Computed values

Ba3Zr2MoO9 (C2/m) by r²SCAN+U -> G 94.3 GPa, E-modulus 238 GPa, negative ratio of transverse to axial strain 0.26, mass per unit volume 6.39 g/cm3, bulk modulus under hydrostatic loading 166 GPa, A^U 0.22
La3Ir2In4 (P-6) by r²SCAN -> La 5d PDOS at E_F (states/eV/La atom) 0.57, La 4f PDOS at E_F (states/eV/La atom) 0.073, Ir 5d PDOS at E_F (states/eV/Ir atom) 0.34, In 5s PDOS at E_F (states/eV/In atom) 0.026, In 5p PDOS at E_F (states/eV/In atom) 0.46
PdSrTe (No. 109) by r²SCAN+rVV10 -> linear pressure coefficient of E_g -24.8 meV/GPa, theoretical dE_g/d ln V 1.57 eV, theoretical volume deformation potential of the minimum direct band gap 1.69 eV, bulk modulus under hydrostatic loading 63.0 GPa
C₅H₆LiN₃O₃ (No. 14) by r²SCAN+rVV10 shifted to the HSE06 gap -> n_∞ 1.81, ion-clamped dielectric constant 3.26, real refractive index (589 nm) 1.87, Δn (long-wavelength limit) 0.346, birefringence (λ = 589 nm) 0.416, reciprocal dispersive power 15
UMn₂Li₃Se₆ (No. 12) by r²SCAN -> μ_0M 0.51 T
Mo₂Lu₂C₃ (No. 12) by r²SCAN -> lutetium 5d occupation number per atom 2.1, lutetium 4f occupation number per atom 14, E_F-referenced center of mass of the occupied Lu 4f partial DOS -4.28 eV, molybdenum 4d occupation number per atom 5.0, E_F-referenced center of mass of the occupied Mo 4d partial DOS -3.43 eV, carbon 2p occupation number per atom 3.2
Y6In2O (Fm-3m) by r²SCAN -> unscreened Drude ħω_p 2.27 eV, lowest volume plasmon energy E_p 12.92 eV, plasmonic quality factor −ε_1/ε_2 at 633 nm 0.09, solar absorptance of an opaque sample 48 %, T_lum (film thickness 10 nm) 31 %, average interband ε₂ between 800 and 2500 nm 27
SnZnSc₂ (No. 123) by r²SCAN -> DOS(E_F) 0.57 per eV per atom
PuLaNIBr₂ (No. 12) by r²SCAN+rVV10 -> bromine 4p occupation number per atom 5.2, DOS-weighted average of E − E_VBM over occupied Br 4p states -4.05 eV
CoTe₂I (No. 2) by r²SCAN+rVV10 -> modulus of the iodine nuclear quadrupole coupling e²Qq/h 713 MHz, highest nuclear quadrupole resonance frequency of iodine 214 MHz
BaV(BO3)2 (R-3) by r²SCAN+U -> electron DOS effective mass 3.0 m_e, effective conduction band density of states (300 K) 1.3e+20 cm^-3, energy of the next same-spin conduction band above the lowest conduction band 0.00 eV, spin splitting between the conduction band edges 0.88 eV, hole effective mass 3.6 m_e, density of states effective mass of holes 6.8 m_e
CuTlCsF₆ (No. 74) by r²SCAN shifted to the HSE06 gap -> refractive index for 589 nm light polarised parallel to the a-axis 1.62, n (E ∥ b, λ = 589 nm) 1.56, refractive index for 589 nm light polarised parallel to the c-axis 1.59
Y3Pd2Ga4 (C2/m) by r²SCAN -> DOS(E_F) 0.49 per eV per atom
PtK₂As₂Se₆ (No. 147) by r²SCAN+rVV10 -> cell volume per atom 26.7 A^3/atom
La2NiGa7 (P4mm) by r²SCAN -> ratio of absorption cross-section to particle volume for a small sphere suspended in water at wavelengths of 400 to 700 nm 13 μm²/μm³, ratio of absorption cross-section to particle volume for a small sphere suspended in water at wavelengths of 700 to 1350 nm 4.3 μm²/μm³
ZnRuHfSc (No. 99) by r²SCAN -> E_f -0.56 eV/atom
SnNa₅P₃ (No. 14) by r²SCAN + SOC -> valence-band spin splitting 0.00 meV, valence-band linear Rashba/Dresselhaus spin-splitting coefficient 0.00 eV Å, conduction-band spin splitting 0.00 meV, conduction band spin splitting parameter α_c 0.00 eV Å
C₁₄H₁₁NO₂S (No. 2) by r²SCAN+rVV10 -> average partial charge on carbon by Bader partitioning 0.00 e, average partial charge on hydrogen by Bader partitioning 0.08 e, average partial charge on oxygen by Bader partitioning -1.37 e, average partial charge on nitrogen by Bader partitioning -1.13 e, average partial charge on sulfur by Bader partitioning 3.04 e
C9H9N3O6 (P-1) by r²SCAN+rVV10 -> carbon 2p occupation number per atom 2.5, DOS-weighted average of E − E_VBM over occupied C 2p states -4.69 eV, hydrogen 1s occupation number per atom 0.7, DOS-weighted average of E − E_VBM over occupied H 1s states -4.95 eV, oxygen 2p occupation number per atom 4.4, DOS-weighted average of E − E_VBM over occupied O 2p states -3.11 eV
AgMgLa₂ (No. 123) by r²SCAN -> EFG V_zz (La) 3.69 ×10²¹ V/m², η_Q(La) 0.00, modulus of the lanthanum nuclear quadrupole coupling e²Qq/h 18.4 MHz, highest nuclear quadrupole resonance frequency of lanthanum 3.94 MHz, EFG V_zz (Mg) 0.56 ×10²¹ V/m², η_Q(Mg) 0.00
GaIr₄MgSc₂ (No. 123) by r²SCAN -> G 88.9 GPa, E-modulus 231 GPa, negative ratio of transverse to axial strain 0.30, mass per unit volume 12.9 g/cm3, bulk modulus under hydrostatic loading 189 GPa, A^U 0.07
CrAmO3 (Pnma) by HSE06 -> maximum absolute local magnetic moment on Am (atomic-sphere integration) 5.45 μ_B, maximum absolute local magnetic moment on Cr (atomic-sphere integration) 2.41 μ_B
B6As (R-3m) by r²SCAN -> E_f -0.21 eV/atom
Y₄SiAs₂Se (No. 119) by r²SCAN -> CIE L* 66, colour parameter a* 0.00, b* coordinate in CIELAB colour space 1, C* (CIELAB color) 1